optB86b-vdW on r2SCAN geometries gives Rh diffusion via vacancies in niobium trialuminide [No. 139] (substitutional on the Al site, paired with V_Al) (remark: the same calculation in r2SCAN missed its lab check) a diffusion activation energy at constant vacancy concentration of 1.90 eV.
PBEsol on r2SCAN geometries gives Ag migration by the vacancy mechanism in Ta2AlC [P63/mmc] (on Al's site, paired with a vacancy of Al) (remark: the same calculation in r2SCAN missed its lab check) a diffusion activation energy at constant vacancy concentration of 0.79 eV.
PBEsol on r2SCAN geometries gives W diffusion via vacancies in AlOs [No. 221] (substitutional on the Al site, paired with V_Al) (remark: the same calculation in r2SCAN missed its lab check) a diffusion activation energy at constant vacancy concentration of 5.42 eV.
r2SCAN meta-GGA gives Al diffusion via vacancies in trinickel silicide [No. 221] (substitutional on the Ni site, paired with V_Ni) (remark: this method missed its lab check; an upper bound) a diffusion activation energy at constant vacancy concentration of 1.02 eV.
r2SCAN meta-GGA gives In migration by the vacancy mechanism in Ti5Si3 [P63/mcm] (on Ti's site, paired with a vacancy of Ti) (remark: this method missed its lab check; an upper bound) a diffusion activation energy at constant vacancy concentration of 2.47 eV.
optB86b-vdW on r2SCAN geometries predicts that Cd diffusion via vacancies in niobium carbide [No. 225] (substitutional on the Nb site, paired with V_Nb) (remark: the same calculation in r2SCAN missed its lab check; an upper bound) has a diffusion activation energy at constant vacancy concentration of 3.58 eV.
optB86b-vdW on r2SCAN geometries predicts that Re diffusion via vacancies in platinum dialuminide [No. 225] (substitutional on the Al site, paired with V_Al) (remark: the same calculation in r2SCAN missed its lab check; a structure wasn't relaxed in its final electronic state) has a diffusion activation energy at constant vacancy concentration of 1.63 eV.
optB86b-vdW on r2SCAN geometries gives Ge diffusion via vacancies in tantalum diboride [No. 191] (substitutional on the Ta site, paired with V_Ta) (remark: the same calculation in r2SCAN missed its lab check) a diffusion activation energy at constant vacancy concentration of 4.50 eV.
PBEsol on r2SCAN geometries predicts that Fe diffusion via vacancies in AlSc [No. 221] (substitutional on the Al site, paired with V_Al) (remark: the same calculation in r2SCAN missed its lab check; the whole cell distorts, so it may depend on the cell's size; an upper bound) has a diffusion activation energy at constant vacancy concentration of 2.61 eV.
r2SCAN meta-GGA predicts that vanadium diffusion via vacancies in niobium disilicide [No. 180] (substitutional on the Nb site, paired with V_Nb) (remark: this method missed its lab check; an upper bound) has a diffusion activation energy at constant vacancy concentration of 4.88 eV.
RPBE on r2SCAN geometries gives Fe diffusion via vacancies in molybdenum phosphide [No. 187] (substitutional on the P site, paired with V_P) (remark: the same calculation in r2SCAN missed its lab check; an upper bound) a diffusion activation energy at constant vacancy concentration of 1.71 eV.
optB86b-vdW on r2SCAN geometries gives Cd diffusion via vacancies in RuTi [No. 221] (substitutional on the Ti site, paired with V_Ti) (remark: the same calculation in r2SCAN missed its lab check; may not be converged with the cell's size; an upper bound) a diffusion activation energy at constant vacancy concentration of 2.85 eV.
r2SCAN meta-GGA predicts that Ta migration by the vacancy mechanism in Pd2Si [P-62m] (on Pd's site, paired with a vacancy of Pd) (remark: this method missed its lab check) has a diffusion activation energy at constant vacancy concentration of 1.55 eV.
PBEsol on r2SCAN geometries predicts that Ga diffusion via vacancies in Al3Ni2 [No. 164] (substitutional on the Al site, paired with V_Al) (remark: the same calculation in r2SCAN missed its lab check; an upper bound) has a diffusion activation energy at constant vacancy concentration of 0.56 eV.
PBEsol on r2SCAN geometries predicts that Pd migration by the vacancy mechanism in Nb4N3 [I4/mmm] (on Nb's site, paired with a vacancy of Nb) (remark: the same calculation in r2SCAN missed its lab check) has a diffusion activation energy at constant vacancy concentration of 3.09 eV.
PBEsol on r2SCAN geometries gives La diffusion via vacancies in tantalum disilicide [No. 180] (substitutional on the Si site, paired with V_Si) (remark: the same calculation in r2SCAN missed its lab check) a diffusion activation energy at constant vacancy concentration of 0.03 eV.
r2SCAN meta-GGA gives Ru diffusion via vacancies in hafnium carbide [No. 225] (substitutional on the C site, paired with V_C) (remark: this method missed its lab check) a diffusion activation energy at constant vacancy concentration of 2.30 eV.
RPBE on r2SCAN geometries predicts that Cr migration by the vacancy mechanism in NiSi2 [Fm-3m] (on Ni's site, paired with a vacancy of Ni) (remark: the same calculation in r2SCAN missed its lab check) has a diffusion activation energy at constant vacancy concentration of 2.93 eV.
optB86b-vdW on r2SCAN geometries predicts that Y diffusion via vacancies in nickel monoaluminide [No. 221] (starting from Y_Ni + V_Ni, lowest-energy pair with Y moved to the Al site) (remark: the same calculation in r2SCAN missed its lab check; may not be converged with the cell's size; an upper bound) has a diffusion activation energy at constant vacancy concentration of 2.01 eV.